Simulation summary

Calculations on K2MoF6 (space group P-3m1) with TPSS yield a largest local spin magnetic moment μ_spin of 1.651 Bohr magnetons. Calculations on monoclinic NiCuBa₄F₁₂ (space group C2/m, monoclinic) with DFT (r2SCAN) yield a ρ of 5.597 g/cm^3, a mean nearest-neighbor separation of 2.238 angstrom, a cell parameter a of 5.764 angstrom, a unit-cell parameter b of 16.07 angstrom, a unit-cell parameter c of 5.763 angstrom and an angle between the a and c axes of the conventional cell of 90.00 deg. With AM05, we obtain for cubic ZnCa₃O (space group Pm-3m, cubic) (ε_biax = +2% in the (110) plane) a density of states within about 0.2 eV of the Fermi energy of 0.642 states/eV per atom, a strain energy per atom of 6.061 meV atom⁻¹ and a mean biaxial stress (tension positive) of 2.185 GPa. With DFT (r2SCAN), we obtain for cubic Tl₃SbBr₆ (space group Fm-3m, cubic) an average electron effective mass of 0.18 m_e. With HISS+SOC, we obtain for tetragonal CuPt₅Si (space group P4/mmm, tetragonal) (with the lattice vectors of Pt₅AgSi) a density of states within about 0.2 eV of the Fermi energy of 0.508 states/eV per atom. Calculations on tetragonal Sn₃ZnO₄ (space group P4mm, tetragonal) with r²SCAN+rVV10 yield a hole effective mass (harmonic mean over directions) of 1.200 m_e. Calculations on trigonal ZrLi₂F₆ with DFT-PBEsol yield an incompressibility of 60 GPa. With DFT-PBEsol, we obtain for rhombohedral Al₃NiPt₂ (space group R3m, rhombohedral) a V/N of 16.3 Å3/atom. Calculations on YB12 (space group Fm-3m) with DFT-PBEsol yield a Poisson's ratio (Hill) of 0.148, a longitudinal sound velocity v_l (polycrystalline) of 11.95 km/s, a transverse elastic wave velocity in the polycrystal of 7.680 km/s and a Debye temperature from elastic constants of 1257 K. When YB12 (Fm-3m) is measured, the Debye temperature is 1064 K. With DFT-PBEsol, we obtain for monoclinic V₃Ca₂O₈ (space group C2/m, monoclinic) (ε_biax = -0.75% in the (001) plane) a theoretical band gap E_g of 0.00 eV. Calculations on Mn3S2Te (space group P63mc) with PBEsol+DMFT yield a largest long-lived d-shell local moment in the paramagnetic state of 4.829 Bohr magnetons and a largest instantaneous d-electron local moment of 4.846 Bohr magnetons. Calculations on tetragonal AuNiCr₂ (space group P4/mmm, tetragonal) (+2.4% strain applied along the [110] axis) with DFT-PBEsol yield a V/N of 13.0 Å3/atom.